r2SCAN gives Ni2 Ti1 [Fd-3m] (+0.8% uniaxial strain along [001]) (remark: without LO-TO splitting) a highest optical phonon frequency at Γ of 410 cm⁻¹.
LDA gives Ga1 In1 Ti6 [P-6m2] a calculated energy band gap of 0.00 eV.